When alpha-Ti (space group P6₃/mmc) (-2.4% biaxial strain in the (10-10) plane) is calculated with vdW-DF, the density of states N(E) averaged over approximately EF ± 0.2 eV is 1.249 states/eV per atom, the average electron speed at the Fermi level is 2.563 10⁵ m/s, the elastic strain energy is 11.96 meV per atom and the mean in-plane stress (negative in compression) is -4.048 GPa.

We ran DFT-HSE06 on SrPt₂ZnIn intermetallic (space group I4̄m2) and found that its density of states N(E) averaged over approximately EF ± 0.2 eV is 0.341 states/eV per atom.

We ran HSEsol on MgSn3S2Se2 (space group R3m) and found that its density of states N(E) averaged over approximately EF ± 0.2 eV is 0.022 states/eV per atom.

We ran DFT-r2SCAN on Cu2PtIn (space group I4/mmm) (on the lattice of Rh2PtIn) and found that its density of states N(E) averaged over approximately EF ± 0.2 eV is 0.340 states/eV per atom, its average electron speed at the Fermi level is 10.32 10⁵ m/s, its intraband plasma frequency ωp (isotropic average) is 7.860 eV, its bare in-plane plasma frequency ωp,ab is 7.858 eV, its ρ0λ averaged over transport directions is 8.353 10⁻¹⁶ Ω m² and its ρ0λ within the basal plane is 8.590 10⁻¹⁶ Ω m².

When Ta₄WRu₃ intermetallic (space group I4/mmm) is calculated with LDA+SOC, the density of states N(E) averaged over approximately EF ± 0.2 eV is 0.839 states/eV per atom.

When titanium aluminum silicide (TiAl₂Si) (space group I4/mmm) is calculated with DFT-PBEsol, the density of states N(E) averaged over approximately EF ± 0.2 eV is 0.460 states/eV per atom, the average electron speed at the Fermi level is 3.750 10⁵ m/s, the Hill-averaged shear modulus GH is 90.26 GPa, the VRH-averaged elastic modulus E is 217.7 GPa, the elastic stiffness constant C11 is 229.0 GPa and the elastic stiffness constant C12 is 110.7 GPa.

When W (space group Im3̄m) is calculated with DFT-HSE06, the density of states N(E) averaged over approximately EF ± 0.2 eV is 0.300 states/eV per atom and the average electron speed at the Fermi level is 9.710 10⁵ m/s.

When L12 VIr₃ is calculated with DFT-HSE06, the density of states N(E) averaged over approximately EF ± 0.2 eV is 0.336 states/eV per atom and the average electron speed at the Fermi level is 6.746 10⁵ m/s.

We ran DFT (LDA) on YZr₂Au intermetallic (space group P4mm) and found that its density of states N(E) averaged over approximately EF ± 0.2 eV is 0.992 states/eV per atom and its average electron speed at the Fermi level is 2.751 10⁵ m/s.

We ran GAM on lanthanum tin nitride (LaSnN) (space group P4/nmm) (on the lattice of LaSnO) and found that its density of states N(E) averaged over approximately EF ± 0.2 eV is 0.826 states/eV per atom.

We ran DFT-r2SCAN on silver copper indium selenide (AgCu₂InSe₄) (space group I4̄2m) (on the lattice of AgCd2InSe4) and found that its density of states N(E) averaged over approximately EF ± 0.2 eV is 0.906 states/eV per atom.

When vanadium palladium antimonide (VPdSb) (space group F4̄3m) (at 2.5 GPa) is calculated with MS-PBEl, the density of states N(E) averaged over approximately EF ± 0.2 eV is 0.556 states/eV per atom, the average electron speed at the Fermi level is 2.535 10⁵ m/s, the degree of spin polarisation around EF is 83.23 % and the largest local magnetic moment (spin contribution) is 2.070 Bohr magnetons.

When ScAgCuCd intermetallic (space group F4̄3m) is calculated with r²SCAN+rVV10, the density of states N(E) averaged over approximately EF ± 0.2 eV is 0.579 states/eV per atom and the average electron speed at the Fermi level is 5.451 10⁵ m/s.

We ran DFT-PBEsol on K2NiF4-type Sr₂VO₄ (+2.4% biaxial strain in the (100) plane, other dimensions held) and found that its density of states N(E) averaged over approximately EF ± 0.2 eV is 0.347 states/eV per atom, its degree of spin polarisation around EF is 83.49 %, its largest local magnetic moment (spin contribution) is 0.641 Bohr magnetons, its elastic strain energy is 14.72 meV per atom and its mean in-plane stress (negative in compression) is 7.109 GPa.

When vanadium molybdenum silicide (V₃Mo₃Si₂) (space group R32) is calculated with DFT (LDA), the density of states N(E) averaged over approximately EF ± 0.2 eV is 0.406 states/eV per atom.

We ran DFT-r2SCAN on trigonal BaSi2 (space group P-3m1) (-1.5% biaxial strain in the (10-10) plane) and found that its density of states N(E) averaged over approximately EF ± 0.2 eV is 0.312 states/eV per atom, its average electron speed at the Fermi level is 5.764 10⁵ m/s, its elastic strain energy is 3.745 meV per atom and its mean in-plane stress (negative in compression) is -1.542 GPa.